Ba8SbAs3H4 (I4mm) / PET-MAD-S 1.6 (machine-learned potential) / bulk modulus: 34 GPa
Cs2MgCdSbAs (I212121) / PET-OMat-S (machine-learned potential) / bulk modulus: 16 GPa
Ta2NbSe6H3 (Cm) / HSE06+D3 / bulk modulus: 47 GPa
Al3 As5 B2 (Imm2) / PET-OMat-S+D3(BJ) (machine-learned potential) / bulk modulus: 90 GPa
Ba1 Fe2 O8 P2 (R3̄) / MACE-MPA-0 (machine-learned potential) / bulk modulus: 71 GPa
scandium magnesium oxide (Sc₃MgO) (Pm3̄m) / SevenNet-l3i5 (machine-learned potential) / bulk modulus: 101 GPa
intermetallic Y₃Ir₂NiAl₃ (P6̄2m) / DFT (PBEsol) / bulk modulus: 122 GPa
As1 Ca2 Cd1 P1 (Cmc2₁) / r2SCAN meta-GGA / bulk modulus: 51 GPa
Ag2 Ge3 Si1 Sn2 Te8 (C2/m) / SevenNet-l3i5 (machine-learned potential) / bulk modulus: 46 GPa
intermetallic Ni₄Au₂Cu₃ (C2/m) / EAM (force field) / bulk modulus: 114 GPa
Pb4ZnSnHg2Te8 (C2/m) / PET-MAD-S 1.6 (machine-learned potential) / bulk modulus: 43 GPa
NbWMo2Si2Ge6 (Imm2) / SevenNet-l3i5 (machine-learned potential) / bulk modulus: 166 GPa
Al2 In3 N3 P2 (Cm) / PET-MAD-S 1.6 (machine-learned potential) / bulk modulus: 113 GPa
Au3Ag5 (I-4m2) / SevenNet-0 (machine-learned potential) / bulk modulus: 101 GPa
intermetallic Fe₂Co₄NiPd₃ (P1) / EAM (force field) / bulk modulus: 168 GPa
Cd1 Hg6 Se4 Te8 Zn5 (Fmm2) / Stillinger-Weber (force field) / bulk modulus: 50 GPa
intermetallic ScIrCoGa (F4̄3m) / DFT (PBEsol) / bulk modulus: 188 GPa
cobalt ruthenium phosphide (CoRuP₂) (P2₁/m) / DFT (PBEsol) / bulk modulus: 226 GPa
intermetallic Nb₂CoAl₃ (P6₃/mmc) / DFT (PBEsol) / bulk modulus: 171 GPa
intermetallic MnFe₂Co (Pmm2) / MEAM (force field) / bulk modulus: 181 GPa
francium sodium indium fluoride (Fr₂NaInF₆) (Fm3̄m) / DFT (PBEsol) / bulk modulus: 36 GPa
Rb2SrZn2Se4 (C2/m) / MACE-MPA-0 (machine-learned potential) / bulk modulus: 21 GPa
Ag2 Al2 Mg6 Pd1 Pt1 Y6 (P6̄) / SevenNet-0 (machine-learned potential) / bulk modulus: 52 GPa
barium calcium copper oxide (BaCaCuO₃) (C2/m) / SevenNet-l3i5 (machine-learned potential) / bulk modulus: 90 GPa